Computed values

When CrNi$_5$C$_2$N$_2$ in Cm, No. 8 (at 6 GPa) is calculated with r2SCAN meta-GGA, the electronic DOS in a window of about ±0.2 eV centered on the Fermi energy is 0.540 states/eV per atom.
We ran r2SCAN meta-GGA on Sc2FeVO6 in R3 (-2.4% biaxial strain in the (0001) plane, other dimensions held) (remark: doubtful: the run may have ended in a false, metastable or unconverged electronic or spin state) and found that its electronic DOS in a window of about ±0.2 eV centered on the Fermi energy is 0.787 states/eV per atom, its spin polarization near the Fermi level is 0.04 %, its largest on-site spin moment is 3.793 μ_B, its strain energy per atom is 36.64 meV/atom and its mean in-plane stress σ$_∥$ (positive = tensile) is -13.40 GPa.
We ran r2SCAN meta-GGA on NbPtSSe$_3$ in P3m1, No. 156 and found that its electronic DOS in a window of about ±0.2 eV centered on the Fermi energy is 0.420 states/eV per atom.
When intermetallic MgMnZn in P4/nmm, No. 129 is calculated with DFT (PBEsol), the electronic DOS in a window of about ±0.2 eV centered on the Fermi energy is 0.583 states/eV per atom, the Hill-averaged shear modulus G$_H$ is 48.02 GPa, the Hill-averaged Young's modulus is 122.1 GPa, the C11 is 178.2 GPa, the C12 is 39.46 GPa and the C13 is 69.39 GPa.